Y at the Σ19 (116) symmetric tilt grain boundary about [1-10] in bcc Mo, solute on the Mo site 2.5 Å away from the interface plane, boundary area of 0.61 nm² per solute atom by r2SCAN (remark: this method missed its lab check) -> segregation energy from a substitutional site in bulk Mo (negative if bound) -1.67 eV